First-principles data

| compound | space group | system | theory | remark | result |
|---|---|---|---|---|---|
| ordered HfS1.5Se0.5 | - | free-standing 2D crystal | HSE03 | - | VBM depth below vacuum 6.60 eV |
| cubic Rb2ReBr6 | Fm-3m | (110) surface plane, film 11.1 angstroms in thickness | HISS | not the ground state | electron affinity (EA) 3.91 eV |
| orthorhombic BaPd2Al | Pmmn | (100) surface plane, film 8.6 angstroms in thickness | r²SCAN | - | DOS near EF (about ±0.2 eV) 0.441 states/eV per atom |
| orthorhombic Y6Rh5Ga | Immm | (001) surface plane, film 21.7 angstroms in thickness | rev-vdW-DF2 | - | computed bandgap energy 0.00 eV |
| hexagonal SrPd2Al | P63/mmc | neutral Pd antisite on the Al site, 32-atom supercell, referenced to the pure elements | LAK | doubtful: it includes the strain energy of another functional's geometry | energy of formation 1.03 eV |
| trigonal Cd6SSe5 | P31m | neutral Se vacancy (site 2 of 2), supercell of 36 atoms | r²SCAN | - | computed largest eigenvalue gap in the neighborhood of the Fermi level 1.683 eV; computed E_gap (HOMO-LUMO) 1.683 eV |
| hexagonal Ti4InBiN2 | P-6m2 | (11-20) surface plane, film 8.0 angstroms in thickness | r²SCAN | - | DOS near EF (about ±0.2 eV) 0.614 states/eV per atom |
| cubic TiAl12 | Im-3 | - | PET-OMat-S (machine-learned potential) | - | bulk modulus 76 GPa |
| orthorhombic FeCoSi | Pnma | (010) surface plane, film 7.4 angstroms in thickness | HSE | - | net magnetization 1.40 μB per atom |
| Zr2VS4Te2 | - | P-on-Te substitution (next to 2 V and 1 Zr) in a sheet, sublattice concentration 1/6 | PET-OMat-S (machine-learned potential) | - | substitution energy E_sub 0.80 eV |
| AgF3 | Pnma | (001) surface, 8.4 Å film | HSE | - | VBM depth below vacuum 9.51 eV |
| CsSnF3 | Pnma | (010) surface, 4.5 Å film | HISS+SOC | - | VBM depth below vacuum 6.46 eV |
| As2O3 (arsenic trioxide) | - | free-standing 2D crystal | TASK | - | electron affinity (EA) 1.24 eV |
| orthorhombic Ti4Nb3Pd | Pmmm | neutral Pd vacancy, supercell of 32 atoms | BEEF-vdW | - | DOS near EF (about ±0.4 eV) 1.522 states/eV per atom |
| monoclinic Au4Ag7Sb | C2/m | - | HSE | - | DOS near EF (about ±0.4 eV) 0.217 states/eV per atom |
| Ti4Nb3 | P21/m | neutral Ti vacancy (site 1 of 4), 28-atom cell, Nb-rich | HSE | doubtful: it includes the strain energy of another functional's geometry | energy of formation 1.80 eV |